| crystal | symmetry | system | functional | volume [Å³/atom] |
|---|---|---|---|---|
| MnFePtNi$_{9}$ | P4mm | (110)-plane biaxial strain: -1.6% | DFT (PBEsol) | 10.8 |
| Bi$_{2}$Te | P-3m1 | - | SevenNet-l3i5 (machine-learned potential) | 35.9 |